First-principles data

At the PBE+D3(BJ) level, an indium-for-silicon substitution (4-fold site) in orthorhombic Ge3Si3N8 (Imm2) (1/6 substitution) shows a computed largest energy gap near the Fermi level of 2.280 eV and a computed occupied-unoccupied gap of 0.000 eV.
At the LDA level, a (0 0 1)-oriented pyrite platinum diphosphide surface (d_slab = 5.7 Å) shows an E_vac − E_VBM of 5.65 eV.
According to GGA-PBE, monoclinic MoW2Ge2Si4 (Cm) has an a of 12.65 Å, a length of lattice vector b of 3.267 Å and a unit-cell parameter c of 8.003 Å.
At the GGA-PBEsol level, a neutral nitrogen vacancy defect in tetragonal Ge2SiN4 (I-42d) (28-atom host supercell) (remark: doubtful) shows a total magnetic moment per cell of 0.481 μ_B and a largest on-site spin moment of 0.037 μ_B.